| Formula | Space group | System | Theory | Remark | Result |
|---|---|---|---|---|---|
| monoclinic Fe4 Ir3 Ni1 | C2/m, #12 | - | HSE06 hybrid DFT | not the ground state | DOS near E_F (about ±0.4 eV) 0.421 states/eV per atom; spin polarisation near the Fermi level -32.77 %; maximum spin magnetic moment on a single atom 3.401 Bohr magnetons |
| triclinic ordered KInAs0.75P0.25 | P1, #1 | - | r2SCAN meta-GGA | - | mean atomic volume 31 Å³/atom |
| hexagonal Ni1 Si1 Zr1 | P63mc, #186 | (11-20) slab, thickness t = 8.0 Å | v2-sregTM | - | DOS near E_F (about ±0.2 eV) 0.571 states/eV per atom |
| rhombohedral Fe2 O3 | R-3c, #167 | substitutional Ge impurity at the Fe site, 1 of 16 replaced | HSEsol | - | cell spin magnetic moment 70 Bohr magnetons; maximum spin magnetic moment on a single atom 4.132 Bohr magnetons |
| monoclinic Bi1 Sb2 Sc6 Se3 | C2/m, #12 | - | r2SCAN meta-GGA | - | theoretical density 5.748 g cm⁻³; average nearest-neighbor distance ⟨d_NN⟩ 2.797 Å; lattice parameter a 6.946 Å; lattice constant b 12.03 Å; c-axis length 7.023 Å; conventional-cell β 109.3 deg |
| cubic Bi1 Zr1 | P213, #198 | (001) slab, thickness t = 11.5 Å | HSE06 hybrid DFT | - | calculated energy gap 0.0 eV |
| orthorhombic Ba1 O4 Y2 | Cmcm, #63 | neutral O monovacancy (next to 3 Y), 28 atoms per supercell, pure elements as reference | r2SCAN+D3(BJ) | - | energy of formation 7.2 eV |
| monoclinic As1 Ba2 O1 P1 Zn2 | Cm, #8 | (010) slab, thickness t = 8.1 Å | HSE06 hybrid DFT | - | ionization energy 4.1 eV |
| MgZrPd2 | Fm-3m | (110) surface, 11.4 Å film | rVV10 | - | work function 4.1 eV |
| Ge2Si3 | C2/c | (110) surface, 9.4 Å film, hydrogen-capped | HSE06 hybrid DFT | - | calculated energy gap 2.0 eV |
| trigonal Al5 La3 Ni1 | P31m, #157 | - | DFT (PBEsol) | - | DOS near E_F (about ±0.4 eV) 0.682 states/eV per atom |
| hexagonal B3 Ir1 | P63/mmc, #194 | (11-20) slab, thickness t = 5.8 Å | DFT (PBEsol) | - | work function 5.5 eV |
| cubic Cr1 Mn2 Si1 | Fm-3m, #225 | (110) slab, thickness t = 3.9 Å | DFT (PBEsol) | doubtful | DOS near E_F (about ±0.2 eV) 0.834 states/eV per atom; spin polarisation near the Fermi level -8.32 %; maximum spin magnetic moment on a single atom 1.756 Bohr magnetons |
| orthorhombic ordered Cd0.8Hg0.2Se0.2Te0.8 | Imm2, #44 | (100) slab, thickness t = 9.1 Å | r2SCAN meta-GGA | - | ionization energy 5.6 eV |
| W3Mo4 | I4/mmm | neutral W vacancy (next to 4 Mo and 4 W), 35-atom cell | HISS | - | DOS near E_F (about ±0.4 eV) 0.401 states/eV per atom |
| trigonal Nb1 S7 Se1 W3 | P3m1, #156 | substitutional Bi impurity at the Se site, 1 of 4 replaced | r2SCAN+rVV10 | - | DOS near E_F (about ±0.4 eV) 0.135 states/eV per atom |
| tetragonal Ca1 P2 Ru2 | I4/mmm, #139 | substitutional K impurity at the Ca site, 1 of 5 replaced | HISS | - | DOS near E_F (about ±0.4 eV) 0.195 states/eV per atom |
| rhombohedral As1 Ca2 Rh3 | R-3m, #166 | - | r2SCAN meta-GGA | - | DOS near E_F (about ±0.4 eV) 0.501 states/eV per atom |
| monoclinic Bi2 Sb1 Sc1 Se6 | Cm, #8 | - | DFT-LDA | - | calculated lowest direct bandgap 1.014 eV |
| orthorhombic Cl3 Li1 Zn1 | Cmc21, #36 | 2D sheet, 1-layer | r2SCAN+D3(BJ) | - | calculated energy gap 5.4 eV |
| orthorhombic B7 Mg1 | Imma, #74 | substitutional Ge impurity at the B site (site 5 of 5), 1 of 56 replaced | DFT (PBEsol) | doubtful: it relaxed to a cell whose proportions differ from the given one's by over 8% | substitutional energy 3.7 eV |
| HgZn4Te5 | Imm2 | (100) surface, 6.5 Å film | HSE03 | - | calculated lowest direct bandgap 2.156 eV |
| orthorhombic ordered Hf0.5Zr0.375Ti0.125 | Pmn21, #31 | (010) slab, thickness t = 12.6 Å | r2SCAN meta-GGA | - | work function 3.1 eV |
| Au2Cu | - | (001) film, about 11 Å thick, with Pd for the outermost Au | DFT (PBEsol) | - | average nearest-neighbor distance ⟨d_NN⟩ 2.594 Å; thickness excluding van der Waals radii 8.876 Å; distance from a substituted site to the nearest host atom in the film 2.561 Å |